First-principles data

Task: estimate the vdW-DF-cx result for tetragonal Ru3RhAl4 in P4/mmm, No. 123 (P4/mmm atomic arrangement with 50% mixed pairs) (remark: doubtful: it includes the strain energy of another functional's geometry).
Answer: energy per atom referenced to the Im-3m atomic arrangement -3.540 meV per atom

Q: What does PET-OMat-S (machine-learned potential) give for tetragonal Fe4Co3Ni in P4/mmm, No. 123 (P4/mmm atomic arrangement with 33% mixed pairs)?
A: The energy per atom referenced to the Im-3m atomic arrangement is -3.674 meV per atom.